First-principles data

With DD-RSH-CAM, we obtain for a Mn substitutional on Si in β-silicon nitride (space group P63/m) (remark: a charge may not be stable; the carriers may be the host's own; this method missed its lab check) a q_max (stable charge states) of 3 e.

Calculations on Mn on Ge's site in diamond-cubic Ge (space group Fd-3m) with DD-RSH-CAM (remark: a further charge may be stable; this method missed its lab check) yield a q_max (stable charge states) of 0.00 e.